formula & space group & system & functional & remark & calculated minimum direct energy gap [eV] \\
\hline
ordered Sn0.5Ge0.5Te & C2/m & +1.5% biaxial strain in the (100) plane & PBEsol & doubtful: the gap is so narrow that the bands may be crossed or inverted & 0.187 \\